{"compound": "BaFe2C2", "space_group": "#139", "system": "aluminum-for-iron substitution, on 1 of 10 sublattice sites", "method": "r2SCAN", "DOS near E_F (about ±0.4 eV) [states/eV per atom]": 0.591}
{"compound": "NiZnAs", "space_group": "#216", "system": "palladium-for-nickel substitution, on 1 of 8 sublattice sites", "method": "TM", "DOS near E_F (about ±0.4 eV) [states/eV per atom]": 0.405}
{"compound": "B2 PdCu", "space_group": "#221", "system": "rhenium-for-copper substitution, on 1 of 16 sublattice sites", "method": "MS-B86bl", "DOS near E_F (about ±0.4 eV) [states/eV per atom]": 0.583}
{"compound": "Ti2TaNbTe2", "space_group": "P4mm", "method": "TM", "DOS near E_F (about ±0.4 eV) [states/eV per atom]": 0.723}
{"compound": "TiVWSi6", "space_group": "#3", "system": "neutral titanium vacancy defect, 36-atom simulation cell", "method": "TM", "DOS near E_F (about ±0.4 eV) [states/eV per atom]": 0.335}
{"compound": "TaRhCu4", "space_group": "#216", "method": "r²SCAN+SOC", "DOS near E_F (about ±0.4 eV) [states/eV per atom]": 0.387}
{"compound": "RuAl6", "space_group": "Cmcm", "system": "Pd substituting for Al (site 3 of 3), 1 in 24", "method": "PBEsol", "DOS near E_F (about ±0.4 eV) [states/eV per atom]": 0.278}
{"compound": "Zr6Ru5Pd", "space_group": "#12", "method": "r²SCAN-L", "DOS near E_F (about ±0.4 eV) [states/eV per atom]": 0.582}
{"compound": "PdAsO4", "space_group": "#109", "system": "lead-for-arsenic substitution, on 1 of 6 sublattice sites", "method": "HSE12", "DOS near E_F (about ±0.4 eV) [states/eV per atom]": 0.143}
{"compound": "Zr2PtPdCu2In2", "space_group": "#115", "system": "neutral zirconium-on-palladium antisite defect, 32-atom simulation cell", "method": "optB88-vdW", "DOS near E_F (about ±0.4 eV) [states/eV per atom]": 0.548}
{"compound": "SrCa2Zn2Ga2", "space_group": "#166", "system": "neutral zinc-on-gallium antisite defect, 28-atom simulation cell", "method": "HSE06", "DOS near E_F (about ±0.4 eV) [states/eV per atom]": 0.345}
{"compound": "Mg15Sb", "space_group": "P-6m2", "system": "neutral Mg vacancy (site 5 of 5), 48-atom cell", "method": "PBEsol", "DOS near E_F (about ±0.4 eV) [states/eV per atom]": 0.413}
{"compound": "SrPd2Bi", "space_group": "#166", "system": "phosphorus-for-bismuth substitution, on 1 of 8 sublattice sites", "method": "HSE06", "remark": "doubtful", "DOS near E_F (about ±0.4 eV) [states/eV per atom]": 0.355}
{"compound": "Pt2NiAgCu8", "space_group": "#10", "system": "neutral nickel-on-platinum antisite defect, 24-atom simulation cell", "method": "HSE06", "DOS near E_F (about ±0.4 eV) [states/eV per atom]": 0.291}
{"compound": "Mo3Ni", "space_group": "#223", "method": "HISS", "DOS near E_F (about ±0.4 eV) [states/eV per atom]": 0.742}
{"compound": "RhPt2Ga2", "space_group": "#164", "system": "neutral rhodium-on-gallium antisite defect, 45-atom simulation cell", "method": "r²SCAN+SOC", "DOS near E_F (about ±0.4 eV) [states/eV per atom]": 0.370}